a-SiC:H with 42 at.% H (modeled as Si40C44H60), reaction Si-Si + H2S → Si-SH + H-Si of one molecule with one Si-Si bond, at one 2.31 Å bond picked as typical, with the attacked Si bonded to 1 H, 2 C and 1 Si, and the leaving Si to 2 C and 2 Si at angles of 103°, 113° and 114° to the bond, at the transition state by r²SCAN+rVV10 (remark: the glass is a bond-switching model; other bonds change too) → imaginary vibrational frequency with the remaining glass atoms frozen 703 cm⁻¹, distance between the attacked and leaving Si atoms 2.60 Å, d(Si–S) between the attacked atom and the S from the molecule 2.69 Å, S(molecule)–H(transferred) distance 2.09 Å, distance between the leaving-group silicon and the transferring hydrogen 1.85 Å
polar orthorhombic hafnia [Pca21, No. 29], C incorporated on the O sublattice adjacent to Ti incorporated on the Hf sublattice, charge +1, spin 1/2, on the O site with 3 Hf at a mean 2.10 Å, about C1 symmetry, nucleus: O with 2 Hf at 2.03 to 2.08 Å and 1 Ti at 2.17 Å, 2.78 Å from the atom with the most spin by DFT-HSE06 (remark: this charge is never the stable one; the electron may be partly the host's own) → site-projected net spin of p character (PAW sphere) 0.014 electrons
HfSiO4 [I41/amd], Cu on Hf's site, charge 0, spin 3/2, about Cs symmetry, nucleus: Hf with 8 O at 2.08 to 2.27 Å, 3.85 Å from the atom with the most spin by r²SCAN on HSE06 geometries (remark: hardly checked against measurements for such a metal; a lower, rearranged state exists; the ground state is unsure; the isotropic part lacks core polarization) → ¹⁷⁷Hf Fermi contact hyperfine interaction -5.59 MHz, ¹⁷⁷Hf dipolar HFC A_dip (A∥ = A_iso + 2A_dip) -0.19 MHz
m-zirconium dioxide, N interstitial, M_tot = 1 μ_B at q = +4, M_tot = 0 μ_B at q = +3, metastable state at q = +3 by DFT-r2SCAN (remark: one charge is never the lowest (negative U); from an extrapolated curve; such values missed their lab check) → relaxation energy in charge state +4, from the equilibrium geometry of charge state +3 1.47 eV, Huang–Rhys factor on the q = +4 potential energy surface, starting from the q = +3 structure 28
GaP:Si (F-43m, N_Si = 3.9×10²⁰ cm⁻³, 1.56% of Ga sites), periodic neutral impurities, r2SCAN lattice of the undoped host, spin-orbit coupling neglected by LAK on r²SCAN geometries (remark: the same calculation in HSE06 missed its lab check) → calculated band gap change of the undoped host at the same electron concentration in a jellium background 0.001 eV
the reaction SiH(CH3)3* → SiH(CH3)2* + CH3* on Ir(111) precovered with 1.9 hfac per nm², 1.61 nm² cell, hfac: hexafluoroacetylacetonate by harmonic transition-state theory on optB88-vdW//rev-vdW-DF2 (remark: the same calculation in rev-vdW-DF2 missed its lab check on clean surfaces' barriers; the barrier may be too high, as the path starts above the reactants' lowest state; may be too fast, as any rise to the separated fragments isn't counted; further bonds break past the saddle) → log10 of the forward rate coefficient in s⁻¹ at 200 °C -4.5, log10 of the forward rate coefficient in s⁻¹ at 300 °C -1.2, log10 of the forward rate coefficient in s⁻¹ at 400 °C 1.1, log10 of the reactive sticking coefficient at 300 °C, neglecting site blocking by the layer -12.9
elementary step N2H4* → NH2NH* + H* on C6H6-covered Mo(110) with 1.1 preadsorbed C6H6 per nm², in-plane cell area 1.75 nm² by harmonic transition-state theory on rev-vdW-DF2 (remark: this method missed its lab check on clean surfaces' barriers) → log10 of the forward rate coefficient in s⁻¹ at 200 °C 9.6, log10 of the forward rate coefficient in s⁻¹ at 300 °C 10.1, log10 of the forward rate coefficient in s⁻¹ at 400 °C 10.5, lg(k_rev/s⁻¹) at 300 °C, site-normalised, unit coverages -2.8
W [Pm-3n], interstitial B, under 1 bar each of B2H6 and H2, if no compound forms by RPBE on rescaled r²SCAN geometries (remark: the same calculation in r2SCAN missed its lab check on heats of solution) → log₁₀ solubility of B (B/host atomic ratio) at 100 °C -17.4, log₁₀ solubility of B (B/host atomic ratio) at 400 °C -7.1, log₁₀ solubility of B (B/host atomic ratio) at 800 °C -2.3
diamond (carbon), C self-interstitial, charge -2, Cs symmetry, local vibrational mode: the 3rd highest of 3 found about its light atoms by DFT-r2SCAN (remark: the structure may be metastable in r2SCAN) → fraction of the mode's kinetic energy localized on the defect's C atom 0.44, fraction of the mode's kinetic energy on one C atom 1.44 Å from the defect C atom 0.20, fraction of the mode's kinetic energy on one C atom 1.45 Å from the defect C atom 0.18, angle between ⟨110⟩ and the displacement of the defect C atom 1 degrees
the reaction CH3CH2I* → CH3CHI* + H* on Ru(0001) precovered with 0.6 cymene per nm², 1.59 nm² cell, cymene: p-cymene by harmonic transition-state theory on rev-vdW-DF2 (remark: this method missed its lab check on clean surfaces' barriers; only an estimate, as no saddle converged; further bonds break past the saddle) → log10 of the forward rate coefficient in s⁻¹ at 200 °C -0.7, log10 of the forward rate coefficient in s⁻¹ at 300 °C 1.7, log10 of the forward rate coefficient in s⁻¹ at 400 °C 3.4
fluorinated α-Al2O3(0001) with 15.3 F/nm², reaction Al* + 3 F* + 2 NH3(g) → Al vacancy + AlF(NH2)2(g) + 2 HF(g) at a top Al atom (originally bonded to 3 O and 3 F), surface area of 1.37 nm² per cell by r²SCAN+rVV10 (remark: this method missed its lab check on which materials etch) → net reaction energy per atom removed 6.75 eV
La2Hf2O7 in the amorphous state, reaction Hf-O + NH3 → Hf-NH2 + H-O of one molecule with one Hf-O bond, one typical bond, r(Hf–O) = 2.02 Å, CN(attacked Hf) = 6 O, CN(leaving O) = 2 Hf + 1 La, θ at O = 104°, 138° relative to the bond by rev-vdW-DF2 on r²SCAN+rVV10 geometries (remark: not checked against measurements; a learned potential made the glass; other bonds change too; the search is unsure in glasses with a metal) → energy of the molecular precursor state relative to the gas-phase molecule plus the empty glass 1.22 eV
4H-silicon carbide, Be incorporated on the Si sublattice adjacent to Ti incorporated on the Si sublattice, 4H polytype, charge -1, spin 1/2, on the hexagonal site of Si and the quasi-cubic site of Si, about C1 symmetry, nucleus: C with 4 Si at 1.88 to 1.90 Å, 2.96 Å from the atom with the most spin by r²SCAN on HSE06 geometries (remark: in a test radical the isotropic part was over 25% off the all-electron value) → isotropic ¹³C hyperfine coupling constant 14.6 MHz, anisotropic ¹³C HFC A_aniso (A∥ = A_iso + 2A_aniso) 4.84 MHz
product-complex minimum on the gas-phase potential energy surface for the protolysis Hf(CH3O)4 + HCOOH → Hf(CH3O)3(HCOO) + CH3OH, spin singlet by r²SCAN-D4//ωB97X-D3(BJ) (remark: not checked against measurements) → enthalpy change from the free reactants at 298 K -105.4 kJ mol⁻¹
cleavage by aqueous HCl of the Ge–N bond in a GeF3-NH2 cluster modeling the oxidized surface of germanium nitride, associative mechanism, not the lowest pathway located, 3 additional explicit waters, preformed etchant complex at 1 mol/L by ωB97M-V/C-PCM//B3LYP-D4 (remark: this method missed its lab check) → maximum Gibbs energy rise from the reactants or any minimum to a later transition state at 25 °C 90.2 kJ mol⁻¹
H/Si(100)-(2×1) with one H at each end of every dimer, reaction Si-H* + Si3H8 → Si-SiH2(SiH3)* + SiH4 (ligand exchange on a hydrogen-ended surface), in-plane supercell area of 1.18 nm² by transition-state theory on rev-vdW-DF2//r²SCAN+rVV10 (remark: not checked against measurements) → lg(k/s⁻¹) for passage over the barrier from the adsorbed state at 300 °C -6.5, lg(k/s⁻¹) for passage over the barrier from the adsorbed state at 400 °C -3.8